Computed values

phosphorus substituted for silicon at the (110) twin boundary in MnP-structured NiSi, boundary loaded with 1.47 solute atoms per nm² by DFT (r2SCAN) (remark: not checked against measurements) → segregation energy from the same sort of site in bulk NiSi (negative if bound) (most stable site) -0.10 eV